DFT results

Task: estimate the DFT (r2SCAN) result for Si4GeSn3 (P3m1).
Answer: formation energy per atom 0.14 eV per atom

Q: What does mBEEF give for a (010) surface slab of BeZnTe2 (t_film ≈ 8 Å, surface ∥ parent {11-20}_hex, Se replacing the outermost Te)?
A: The valence band maximum below the vacuum level is 6.01 eV.

Task: estimate the EAM (force field) result for Co3Cu3Ni2 (P2/m).
Answer: speed of sound (shear waves, polycrystal) 2.784 km/s and Debye temperature from elastic constants 413.0 K

Task: estimate the DFT (PBEsol) result for SnZr2MoS8 (C2/m).
Answer: average DOS within approximately ±0.4 eV of the Fermi level 0.386 states/eV per atom

Q: What does PET-OMAD-S (machine-learned potential) give for SrPdSi3 (100) (I4mm) (6.4 Å thick film)?
A: The E_surf is 0.91 J/m2.

Task: estimate the DFT (r2SCAN) result for FrAsH (010) (C2/m) (5.7 Å thick film).
Answer: E_surf 0.25 J/m2

Task: estimate the hybrid DFT (HSE06) result for W at the Ta position in HfZrTa2Ge2 (I4mm) (1 out of 10).
Answer: average DOS within approximately ±0.4 eV of the Fermi level 0.301 states/eV per atom

Task: estimate the DFT (r2SCAN) result for Sc substituting for Zr in MgZr2 (C2/m) (1 in 24).
Answer: ΔE_sub -0.23 eV

Task: estimate the DFT (r2SCAN) result for neutral interstitial H in CaRh6As4 (P-6m2) (33 atoms per supercell).
Answer: max. displacement of host atoms 0.218 Å

Task: estimate the DFT (r2SCAN) result for SrIr2In2 (I4/mmm).
Answer: average DOS within approximately ±0.2 eV of the Fermi level 0.430 states/eV per atom

Task: estimate the DFT (PBEsol) result for Co2MoSi3 (11-20) (R3m) (3.8 Å thick film).
Answer: average distance from each atom to its closest neighbor 2.236 Å, separation of the film's two opposite outermost atomic planes 2.026 Å and minimum nearest-neighbour distance 2.198 Å

Task: estimate the AM05 result for a neutral Si self-interstitial in Co3Al3Si (R-3m) (28-atom supercell, elemental reference states) (remark: doubtful: it includes the strain energy of another functional's geometry).
Answer: ΔEf -0.99 eV

Q: What does DFT (r2SCAN) give for YAu8Al2 (110) (C2/m) (4.0 Å thick film)?
A: The average distance from each atom to its closest neighbor is 2.589 Å, the separation of the film's two opposite outermost atomic planes is 3.087 Å and the minimum nearest-neighbour distance is 2.465 Å.

Task: estimate the DFT (PBEsol) result for a neutral Mg vacancy in MgCu2O4 (I41/amd) (28-atom cell).
Answer: calculated widest band gap in the vicinity of the Fermi level 0.201 eV and calculated HOMO-LUMO energy gap ΔEHL 0.000 eV

Q: What does hybrid DFT (HSE06) give for a neutral vacancy on the Ag sublattice (next to 10 Ag and 2 Rh) in RhAg8 (I4/mmm) (Rh-rich limit, 27-atom supercell) (remark: doubtful: it includes the strain energy of another functional's geometry)?
A: The ΔEf is 1.23 eV.

Q: What does TM give for TaCrB4 (11-20) (P6/mmm) (9.2 Å thick film) (remark: doubtful)?
A: The work function φ is 4.99 eV.

Q: What does DFT (r2SCAN) give for neutral antisite La on the Ca sublattice in CaLaRh2 (P4/mmm) (32 atoms per supercell)?
A: The average nearest-neighbor outward relaxation at the defect site is 0.011 Å and the max. displacement of host atoms is 0.083 Å.

Task: estimate the r²SCAN+rVV10 result for the (100) surface of CrIr2Rh (I-4m2) (7.5 Å film).
Answer: work function φ 5.06 eV

Q: What does hybrid DFT (HSE06) give for LiTlZnSe2 (010) (C2/m) (8.3 Å thick film)?
A: The calculated band gap Eg is 2.74 eV.

Q: What does DFT (r2SCAN) give for a neutral vacancy on the Fe sublattice (next to 4 Fe and 4 Ni) in Fe9PtNi2 (P4/mmm) (24 atoms per supercell)?
A: The average DOS within approximately ±0.4 eV of the Fermi level is 0.700 states/eV per atom, the spin polarization ratio near the Fermi energy is -62.04 %, the total spin moment per cell is 51.58 μB and the maximum site-projected spin moment is 2.964 μB.

Q: What does hybrid DFT (HSE06) give for chalcopyrite CuAlS2 (remark: doubtful: it includes the strain energy of another functional's geometry)?
A: The formation energy per atom is -0.97 eV per atom.

Task: estimate the DFT (r2SCAN) result for a neutral Mn-on-Zn antisite in ZnMnSiO5 (P-1) (32-atom cell) (remark: not the ground state).
Answer: average nearest-neighbor outward relaxation at the defect site 0.034 Å and max. displacement of host atoms 0.147 Å

Task: estimate the DFT (PBEsol) result for LiCdHgGaTe4 (I-4).
Answer: ρ 5.878 g/cm3, average distance from each atom to its closest neighbor 2.687 Å, cell parameter a 6.418 Å, c-axis length 12.35 Å, mean separation ⟨d⟩ between mercury and its 4 closest neighbors 2.814 Å and mean separation ⟨d⟩ between cadmium and its 4 closest neighbors 2.797 Å

Q: What does DFT (r2SCAN) give for Mg at the Cd position (3-fold site) in NaCd4As3 (R-3m) (1 out of 16)?
A: The cell parameter a is 4.472 Å, the c-axis length is 33.96 Å, the average bond length at the dopant site (3 nearest neighbors) is 2.637 Å and the per-atom volume change ΔV/V0 is -0.213 %.

Task: estimate the hybrid DFT (HSE06) result for a neutral vacancy on the S sublattice (site 5 of 8) in CaSb2S4 (P1) (28-atom supercell, elemental reference states) (remark: doubtful: it includes the strain energy of another functional's geometry).
Answer: ΔEf 0.71 eV

Q: What does WC give for neutral antisite W on the Ru sublattice in WRuGe2 (Fm-3m) (32-atom supercell, elemental reference states) (remark: doubtful: it includes the strain energy of another functional's geometry)?
A: The ΔEf is 0.34 eV.

Task: estimate the PET-OMAD-S (machine-learned potential) result for the (110) surface of Zr3CAs (Cmcm) (13.3 Å film).
Answer: E_surf 2.22 J/m2

Q: What does SOGGA give for neutral antisite Se on the Sn sublattice in Sn2PtSe6 (P-31m) (27-atom supercell, elemental reference states) (remark: doubtful: it includes the strain energy of another functional's geometry)?
A: The ΔEf is 1.61 eV.

Task: estimate the BEEF-vdW result for YbPdPb (10-10) (P-62m) (6.8 Å thick film) (remark: doubtful).
Answer: average DOS within approximately ±0.2 eV of the Fermi level 0.667 states/eV per atom

Q: What does BEEF-vdW give for Cu at the Au position in Au3Ag7Zn (P3) (1 out of 9) (remark: doubtful)?
A: The average DOS within approximately ±0.4 eV of the Fermi level is 0.254 states/eV per atom.

Q: What does DFT (r2SCAN) give for Mo substituting for Ti (next to 6 Al, 2 Cu and 4 Ti) in Ti6CuAl5 (Cmmm) (1 in 18)?
A: The average DOS within approximately ±0.4 eV of the Fermi level is 0.800 states/eV per atom.

Q: What does hybrid DFT (HSE06) give for Pb at the Sb position in A15 V3Sb (1 out of 8)?
A: The average DOS within approximately ±0.4 eV of the Fermi level is 0.405 states/eV per atom.